Computed values

compound; space group; case; functional; result
Nb2BC; #63; spin-orbit: if heavy; r2SCAN with the coupling to phonons; Sommerfeld coefficient γ (r2SCAN, SOC-corrected where applicable) 4.89 mJ/(mol K²)
Li2Cu5S5; C2; (42-3) surface; DFT-r2SCAN; surface energy γ 0.48 J/m²
KVCl6; #148; -; r2SCAN+rVV10; "G 9 GPa; Young's modulus 24 GPa"
Y3Sn2SbTe8; C2/m; -; DFT-HSE06; calculated energy gap 1.49 eV
LaY3Rh3PtSbTe3; Amm2; -; DFT-r2SCAN; incompressibility 98 GPa
Ta4W3; #191; -; DFT-r2SCAN; magnetic moment per atom 0.00 Bohr magnetons per atom
Pt2TiO6; #136; temperature: 300; r2SCAN+U; "c-axis lattice thermal conductivity at 300 K from the Boltzmann transport equation with r2SCAN+U 36.30 W/(m·K); κ_lat/α_linear (300 K, r2SCAN+U) 9.15 MW/m"
Ca2MgBi2; Pm; -; r2SCAN+rVV10; magnetic moment per atom 0.00 Bohr magnetons per atom
ZnGeTeO6; P312; -; DFT-HSE06; calculated energy gap 3.97 eV
CsInSi7Te12; P1; temperature: 300; Boltzmann equation in the hybrid HSE06; "orientationally averaged κ_ph at T = 300 K from the BTE with HSE06 force constants 0.17 W/(m·K); lattice contribution to the thermal conductivity at 300 K, minimized over direction (Boltzmann equation, HSE06 hybrid functional) 0.16 W/(m·K); max/min LTC anisotropy at 300 K (DFT-HSE06 + BTE) 1.15; mode-averaged relative phonon linewidth ⟨Γ/ω⟩ (HSE06 + BTE, 300 K) 5.09 %; coherence (tunnelling) conductivity normalised to total κ_L at 300 K (HSE06 + BTE) 48.26 %"
ZnBe2Te3; #156; temperature: 300; r2SCAN+rVV10; "largest principal value of the r2SCAN BTE lattice thermal conductivity tensor at 300 K 26.30 W/(m·K); r2SCAN-BTE orientationally averaged lattice thermal conductivity at 300 K in the isotopically pure limit 26.53 W/(m·K); four-phonon (4ph) share of scattering among the phonons responsible for heat transport at 300 K from the Peierls–Boltzmann equation in r2SCAN 10.0 %; mean free path above which phonons carry half of the heat at 300 K (Boltzmann transport, r²SCAN) 109.5 nm; κ_lat along the a axis at 300 K from the phonon Boltzmann equation in r2SCAN 26.30 W/(m·K); lattice contribution to the thermal conductivity along b at 300 K (Boltzmann transport, r2SCAN meta-GGA) 26.30 W/(m·K)"
Gd3BiO3; C2/m; -; DFT-r2SCAN; cell volume per atom 19.6 Å^3/atom
Ba2GeSb4S10; #135; -; an optimally tuned hybrid (PBE-based); "tuned short-range Fock exchange fraction α 24.5 %; WF spread Ω for the orbital used to tune the hybrid 2.34 Å²"
Ca2LuTaO6; #4; temperature: 300; Boltzmann equation in PET-MAD, on a structure that the potential relaxed and DFT didn't; "average lattice thermal conductivity at 300 K from the Boltzmann transport equation with a machine-learned potential 1.70 W/(m·K); BTE-calculated κ_latt in the direction of easiest heat flow at 300 K (ML interatomic potential) 1.84 W/(m·K); lattice contribution to the thermal conductivity at 300 K, minimized over direction (Boltzmann equation, ML interatomic potential) 1.53 W/(m·K); κ_L,max/κ_L,min at 300 K (MLIP, BTE) 1.20; orientation-averaged phonon thermal conductivity at 300 K excluding phonon-isotope scattering (BTE with MLIP force constants) 1.70 W/(m·K); mean relative phonon linewidth at 300 K (BTE, machine-learning potential) 5.06 %"
ordered In0.5Ga1.5O3; #148; -; DFT-r2SCAN; formation energy from the elements -1.98 eV atom⁻¹
ErWB4 (110) surface; #55; -; DFT-r2SCAN; surface energy γ 2.83 J/m²